Computed values

Co-Cu-Al compound CoCuAl2 [#31], (010) surface plane, 9.4 Å thick layer by EAM (force field) => E_surf 1.35 J/m²
PtSeTe [P3m1], (11-20) surface, 3.9 Å film by PBEsol => E_surf 0.72 J/m²
MgAu2PbSn2 [R3m], (11-20) surface, 9.2 Å film by r2SCAN (remark: doubtful: it includes the strain energy of another functional's geometry) => E_surf 0.65 J/m²
W-Mo compound W2Mo [#12], (100) surface plane, 9.5 Å thick layer by EAM (force field) => E_surf 2.68 J/m²
β-cristobalite silica [#122], (110) surface plane, 5.3 Å thick layer by r2SCAN => E_surf 1.41 J/m² [expt.: SiO2 (phase not stated): mean surface energy = 0.287 J/m²]
HgCd2S2Te [#156], (11-20) surface plane, 8.6 Å thick layer by PET-MAD-S 1.6 (machine-learned potential) => E_surf 0.24 J/m²
Ta-Mo-Co compound Ta2MoCo [#225], (110) surface plane, 4.5 Å thick layer by PBE => E_surf 2.43 J/m²
Rb2SnF6 [P-3m1], (11-20) surface, 9.3 Å film by r2SCAN (remark: doubtful: it includes the strain energy of another functional's geometry) => E_surf 0.32 J/m²